Task: estimate the r2SCAN+D3(BJ) result for W2Ta2S5Te3 (P3m1).
Answer: volume 21.3 Å³/atom

Task: estimate the HSE result for ZnCr₃ (No. 65) (remark: without LO-TO splitting).
Answer: highest zone-center phonon 329 cm-1

Q: What does HSE give for Pt₂SiGe₂ (No. 160)?
A: The computed band gap is 0.00 eV.

Q: What does GGA-PBEsol give for In7AlP8 (Pmm2)?
A: The formation energy is 0.06 eV/atom.

Q: What does HISS give for Al₄GaN₂As₃ (No. 119) (at 6 GPa)?
A: The computed band gap is 0.36 eV.

Task: estimate the rMS-RPBEl result for CuAg₂SbS₄ (No. 121).
Answer: density of states within about 0.2 eV of the Fermi level 0.062 states/eV per atom

Q: What does MACE-MPA-0 (machine-learned potential) give for Co₂Y₂Mg₃ (No. 12) (+4.5% biaxial strain in the (010) plane, other dimensions held)?
A: The energy relative to the unstrained cell is 23.91 meV/atom and the mean in-plane stress, positive in tension is 3.559 GPa.

Q: What does GGA-PBEsol give for SnZnAg₂STe₃ (No. 8) (+2% biaxial strain in the (001) plane)?
A: The reflectance at 589 nm is 28.44 %, the refractive index at 589 nm is 3.077, the extinction coefficient at 589 nm is 0.760, the refractive index at 193 nm is 1.459 and the extinction coefficient at 193 nm is 2.080.